DFT results

r2SCAN-D4//ωB97X-D3(BJ) gives the gas-phase reaction MoCl5 + SiH(OSiH3)3 → MoHCl4 + SiCl(OSiH3)3 (second reactant: a molecular model of a hydride; surface modeled: silica) (remark: not checked against measurements) an enthalpy of activation at 298 K (doublet pathway, from separated reactants) of 31.2 kJ/mol.
PBE0-D3(BJ) gives the gas-phase reaction SbH2(NEtMe) → SbH + HNEtMe (remark: not checked against measurements; the products need a change of spin) an enthalpy of activation, ΔH‡, at T = 298 K for one step of 155.9 kJ/mol and a ΔS‡ (298 K, 1 bar), one step of -2 J/(mol K).
r2SCAN-D4//PBE0-D3(BJ) gives the gas-phase reaction Cu(iPr-amd) → Cu(CH3) + CH3CH(CH3)NC(CH3)NCHCH3 (iPr-amd: N,N'-diisopropylacetamidinate) (remark: the same calculation in ωB97M-V missed its lab check on main-group barriers; the saddle lies below the separated products) a ΔH‡ at 298 K for one step of 56.4 kJ/mol.
ωB97M(2)//PBE0-D3(BJ) gives the gas-phase reaction Sb(OEt)3 + NH3 → Sb(NH2)(OEt)2 + EtOH (remark: not checked against measurements; the barrier from the reactants' complex may be much higher) a one-step enthalpic barrier at 298 K, measured from the isolated reactants of 76.8 kJ/mol.
PBE0-D3(BJ)//ωB97X-D3(BJ) predicts that the gas-phase ligand exchange Cu(Me-amd) + Si2H6 → CuH + CH3NC(CH3)N(CH3)SiH2SiH3 (Me-amd: N,N'-dimethylacetamidinate) (remark: not checked against measurements; the saddle lies below the separated products) has an activation enthalpy at 298 K relative to the separated reactants on the singlet surface of -84.5 kJ/mol.
ωB97M-V//ωB97X-D3(BJ) gives the gas-phase silylation reaction Hf(CH3O)4 + SiH4 → Hf(CH3O)3(SiH3) + CH3OH (remark: not checked against measurements; the saddle lies below the separated products) an activation enthalpy at 298 K relative to the separated reactants on the singlet surface of 149.6 kJ/mol.
PBE0-D3(BJ)//ωB97X-D3(BJ) gives the gas-phase silylation SiH2Cl2 + SiH2Cl2 → SiH2ClSiHCl2 + HCl (remark: not checked against measurements) an activation enthalpy at 298 K relative to the separated reactants on the singlet surface of 216.2 kJ/mol.
r2SCAN-D4//ωB97X-D3(BJ) gives the gas-phase oxidative addition Rh(acac)(CO) + N2H4 → Rh(acac)(NH2)2(CO) (acac: acetylacetonate) (remark: the same calculation in ωB97M-V missed its lab check on activation energies; spin-contaminated) an activation enthalpy at 298 K relative to the separated reactants on the singlet surface of -10.0 kJ/mol.
PBE0-D3(BJ)//ωB97X-D3(BJ) predicts that the gas-phase abstraction Al(CH3CH(CH3)O)(CH3)2 + CH3 → Al(CH3CH(CH3)O)(CH2)(CH3) + CH4 (remark: the same calculation in ωB97M-V missed its lab check on activation energies) has an enthalpy of activation at 298 K (doublet pathway, from separated reactants) of 31.5 kJ/mol.
ωB97M-V//ωB97X-D3(BJ) (ωB97X-V for some structures) predicts that the gas-phase oxygen transfer Ru(C6H6) + N2O → RuO(C6H6) + N2 (remark: this method missed its lab check on activation energies) has an activation enthalpy at 298 K relative to the separated reactants on the singlet surface of -3.1 kJ/mol.
r2SCAN-D4//PBE0-D3(BJ) gives the gas-phase reaction TiCl3(NHEt) → TiHCl3 + HN=CHMe (remark: not checked against measurements; the saddle lies below the separated products) an enthalpy of activation, ΔH‡, at T = 298 K for one step of 185.1 kJ/mol.
r2SCAN-D4//PBE0-D3(BJ) predicts that the gas-phase reaction ZnH(SH) → Zn + H2S (remark: not checked against measurements) has an enthalpy of activation, ΔH‡, at T = 298 K for one step of 253.6 kJ/mol.